{"compound": "ScAlN2", "space_group": "Cmmm", "method": "DFT-LDA", "ω_max(Γ) of the simulation cell [1/cm]": 788.7}
{"compound": "tetragonal NbLaBa2O6", "space_group": "I4/m, tetragonal", "system": "uniaxial strain ε = +1.6% along [100]", "method": "DFT (PBEsol)", "strain energy [meV atom⁻¹]": 1.495, "uniaxial stress (+ tensile, − compressive) [GPa]": 1.897}